- YTaGe2 in No. 26: MACE-MPA-0 (machine-learned potential) polycrystalline shear modulus in the Voigt-Reuss-Hill approximation 62.76 GPa, E_VRH 162.3 GPa, maximum phonon frequency at Γ (simulation cell) 241.3 1/cm, Hill-averaged Poisson ratio 0.293, polycrystalline longitudinal sound velocity 4.892 km/s, isotropic aggregate V_S 2.648 km/s
- Ta2WCo in No. 225: EAM (force field) polycrystalline shear modulus in the Voigt-Reuss-Hill approximation 53.67 GPa, E_VRH 145.5 GPa, single-crystal elastic constant C11 200.2 GPa, single-crystal elastic constant C12 152.6 GPa, single-crystal elastic constant C44 91.57 GPa, maximum phonon frequency at Γ (simulation cell) 192.9 1/cm